DFT results

Calculations on W vacancy in W in Im-3m (in a larger cell of 250 sites) with r²SCAN (remark: this method missed its lab check on diffusion in compounds, but not in pure metals) yield a formation energy E_f of 3.58 eV.
With r2SCAN+rVV10//rev-vdW-DF2, we obtain for OSiO adsorbed on Si-terminated NiSi2(111) (remark: the same calculation in rev-vdW-DF2 missed its lab check) an E_f [H2O(g)/SiH4(g)/H2(g) reference] of -2.90 eV.